DFT results

* rhombohedral Zr2PS2 (#166), freestanding sheet, 1 ML: DFT (LDA) E_form -1.64 eV per atom
* tetragonal PtNi3Ge2 (#99): DFT (LDA) (remark: doubtful: it includes the strain energy of another functional's geometry) E_form -0.36 eV per atom